Calculated properties

r²SCAN run on C15H10ClNO2 (P-1) finished: r2SCAN gap without the coupling = 1.80 eV
r²SCAN run on Y3AlTe6 (Cmc21) finished: r2SCAN gap without the coupling = 1.36 eV
r²SCAN run on LiZrIrGe (F-43m) finished: r2SCAN gap without the coupling = 1.84 eV
r²SCAN run on Rb2BaMgF6 (P21/c) finished: r2SCAN gap without the coupling = 7.18 eV
r²SCAN run on Ge8Te7Se (R3m) finished: r2SCAN gap without the coupling = 0.45 eV
r²SCAN run on LaGeSe3 (P2_1/c) finished: r2SCAN gap without the coupling = 1.80 eV
r²SCAN run on Mg2Ni3O8 (C2/m) finished: r2SCAN gap without the coupling = 1.17 eV
r²SCAN run on Rb2PH (Pnma) finished: r2SCAN gap without the coupling = 1.46 eV